First-principles data

RbICl4 (I4/mcm) / r2SCAN+rVV10 / n-type DOS effective mass 2.5 m_e / effective density of states in the conduction band at 300 K 1e+20 cm^-3 / energy difference between the first and second conduction bands 0.04 eV / m_h 26 m_e / effective hole mass for density of states calculations 21 m_e / 300 K effective density of valence-band states N_V 2.4e+21 cm^-3
Mg2NiO3 (P-3m1) / r2SCAN+U / bulk modulus 181 GPa
KZrSe2F (P21/m) / r2SCAN+rVV10 shifted to the HSE06 gap / long-wavelength refractive index 2.39 / ion-clamped dielectric constant 5.72 / n at 589 nm 2.89 / optical birefringence (λ → ∞) 0.636 / optical birefringence at 589 nm 1.457 / energy at which direct absorption first reaches 1 per micrometre 2.19 eV
RuIrP (F-43m) / HSE06 / calculated electronic band gap 0.00 eV
Y2BiSb (R-3m) / r2SCAN+rVV10 / ΔE_f -1.27 eV/atom
LaMg4Cu (Pmma) / r2SCAN / worst-axis ρ_0λ 33.6 ×10⁻¹⁶ Ω m²
Y4FeSn (P-1), 119Sn Mössbauer spectrum / r2SCAN / isomeric shift of Sn referred to CaSnO3 or SnO2 1.79 mm/s / tin quadrupole splitting Δ -1.45 mm/s / EFG V_zz (Sn) 17.4 ×10²¹ V/m² / Sn quadrupolar asymmetry parameter η_Q 0.23
Sc4Mg3Ni (P4/mmm) / r2SCAN / bandwidth of hyperbolic dispersion 0.00 eV / absorptive part ε_2 of the interband dielectric function averaged from 800 to 2500 nm 32
Sr3MgSi2O8 (P-3m1) / r2SCAN / valence-band separation E_v1 − E_v2 0.00 eV
SrScZrPt2 (I-4m2) / r2SCAN / EFG V_zz (Sr) 5.02 ×10²¹ V/m² / Sr quadrupolar asymmetry parameter η_Q 0.00 / unsigned quadrupole coupling constant (QCC) of Sr 37.0 MHz / highest-frequency Sr NQR line 6.17 MHz / EFG V_zz (Sc) 3.81 ×10²¹ V/m² / Sc quadrupolar asymmetry parameter η_Q 0.00
Zr3P (Pnma) / r2SCAN / mean atomic volume 19.9 Å³/atom
K6CdBr8 (Fm-3m) / HSE06 / calculated electronic band gap 4.66 eV